Simulation summary

hydrogenated amorphous silicon carbonitride (a-SiCN:H, 21 at.% H, Si46N32C26H28 cell), reaction Si-N + H2 → Si-H + H-N of one molecule with one Si-N bond, at one 1.87 Å bond picked for a low transition state, with the attacked Si bonded to 3 N and 1 C, and the leaving N to 3 Si at angles of 108° and 133° to the bond
functional: PBE0-D3(BJ) on r²SCAN+rVV10 geometries
remark: barely checked against measurements; the glass is a bond-switching model; this glass's gap and easiest reactions may be those of defects; probably about 0.2 eV too low, to judge by coupled cluster on molecules
TS energy (relative to the isolated molecule and bare glass): 1.00 eV
activation energy relative to the molecule's lowest-energy state next to the bond: 0.19 eV

a-As2Se3, reaction As-Se + HF → As-F + H-Se of one molecule with one As-Se bond, lowest found in a search over such bonds
functional: r²SCAN+rVV10
remark: barely checked against measurements; a learned potential made the glass; probably about 0.2 eV too low, to judge by coupled cluster on molecules
TS energy (relative to the isolated molecule and bare glass): 0.48 eV

β-Si3N4(10-10) with 4.5 × 10¹⁴ NH2/cm² and 4.5 × 10¹⁴ NH/cm², etch step (*N)2SiF2 + HF(g) + HF(g) → (*N)SiF3 + *NH + HF(g) (HF breaking the Si-N back bond, with a second HF as the proton's relay; once the site has reacted with 1 HF), 1.32 nm² cell
functional: rev-vdW-DF2//r²SCAN+rVV10
remark: r2SCAN+rVV10 missed its lab check on barriers; a higher saddle may lie on the way
TS energy relative to isolated reactants: 0.18 eV
reverse barrier height measured from the adsorbed product state: 1.61 eV

α-cristobalite SiO2(101) with 4.9 NH2 per nm², etch step (*O)SiF3 + HF(g) + H2O(g) → *OH + H2O(g) + SiF4(g) (HF breaking the last Si-O back bond, with H2O as the proton's relay; once the site has reacted with 2 HF), 1.63 nm² cell
functional: HSE06-D3(BJ)//r²SCAN+rVV10 with a CCSD(T) cluster correction
remark: r2SCAN+rVV10 missed its lab check on barriers; a higher saddle may lie on the way; a lower path may exist; the saddle covers only a later part of the step; the surface is metastable, as it has a lower form
TS energy relative to isolated reactants: -0.10 eV